Calculated properties

According to PET-OMAD-S (machine-learned potential), PdSb2 (Pnnm, No. 58) (+2.4% strain applied along the [010] axis) (remark: without LO-TO splitting) has a highest zone-center phonon of 196 cm⁻¹. At the r²SCAN level, NaSe2F2 (C2/m, No. 12) shows a lowest optical phonon at the zone centre (negative if imaginary) of -69.69 cm⁻¹. At the MACE-MPA-0 (machine-learned potential) level, ordered Sc0.5In0.5N (R3m, No. 160) shows a volume of 15 Å³ per atom. According to MACE-MPA-0 (machine-learned potential), Cu2CaSnSSe3 (Cm) has a lowest optical phonon at the zone centre (negative if imaginary) of 43.65 cm⁻¹. According to r²SCAN, CrB-type AlZr has a volume of 20 Å³ per atom. At the SevenNet-0 (machine-learned potential) level, InPd9Sb2 (P-3m1, No. 164) (+2.25% shear, axes [0001] and [1-100]) shows a lowest optical phonon at the zone centre (negative if imaginary) of 24.39 cm⁻¹. At the GGA-PBEsol level, CdC2N2Se2 (C2/c, No. 15) shows a volume of 20 Å³ per atom. According to r²SCAN, alpha-GaCuO2 has a shear modulus (Hill average) of 65.26 GPa, a Young's modulus (Hill average) of 174.1 GPa, an elastic constant C11 of 261.1 GPa, an elastic constant C12 of 90.96 GPa and an elastic constant C13 of 107.2 GPa. At the PBEsol+DMFT level, Ru2Mn2YLaP4 (C222, No. 21) shows a largest lasting moment of a d shell in the paramagnet of 0.387 μB, a largest instantaneous moment of a d shell of 1.939 μB and a mass enhancement of the quasiparticles of 1.293. At the GGA-PBEsol level, Al3Co8C (P422, No. 89) shows a magnetic moment of 0.7 μB per atom. According to HSE06, Hf2TiMoN4 (P2/m) has a volume of 11 Å³ per atom. According to GGA-PBEsol, Cu5Si (P-62m, No. 189) has a density of states within about 0.2 eV of the Fermi level of 0.315 states/eV per atom, a shear modulus (Hill average) of 52.18 GPa, a Young's modulus (Hill average) of 142.1 GPa, an elastic constant C11 of 234.2 GPa, an elastic constant C12 of 163.5 GPa and an elastic constant C13 of 110.1 GPa. At the r²SCAN level, Mg2Rb2H4ClF (I4/mmm, No. 139) shows a volume of 16 Å³ per atom. According to GGA-PBEsol, YInO3 (Pnma) (-1.6% biaxial strain in the (010) plane) has a calculated smallest direct gap of 2.822 eV. At the GGA-PBEsol level, Mg2CdS2O (Cm, No. 8) shows a hole mass (harmonic mean over directions) of 0.472 m_e, a shear modulus (Hill average) of 19.57 GPa, a Young's modulus (Hill average) of 53.53 GPa, a highest zone-centre vibration of the computed cell of 473.7 cm⁻¹, an energy of mixing from CdMg2O3 and CdMg2S3 in the P3m1 structure of 48.37 meV/atom and a Poisson's ratio (Hill average) of 0.368. At the r2SCAN+D3(BJ)-ATM level, TiRaO3 (Pm-3m, No. 221) (in the RaHfO3 lattice) shows a lowest optical phonon at the zone centre (negative if imaginary) of -425.0 cm⁻¹, a mean electronic relative permittivity of 6.487, a long-wavelength refractive index (mean over directions) of 2.547 and a birefringence (extraordinary less ordinary index) of 0.000.